Compound; Symmetry; System; Theory; Remark; Radial force constant of the shortest Na–O pair [eV/Å²]; k_stretch(Na–O) for the 2nd closest O atom to Na [eV/Å²]; k_stretch(Na–O) for the 3rd nearest O [eV/Å²]; Bond-stretching force constant k between Na and its 4th closest O atom [eV/Å²]; Bond-stretching force constant k between Na and its 5th closest O atom [eV/Å²]; Bond-stretching force constant k between Na and its 6th closest O atom [eV/Å²]
β-Ga2O3; #12; Na_Ga, charge-neutral, on the Ga(oct) sublattice; HSE06; rough, as an atom is too loosely held to be harmonic; 6.9; 4.8; 4.0; 2.2; 1.9; 1.5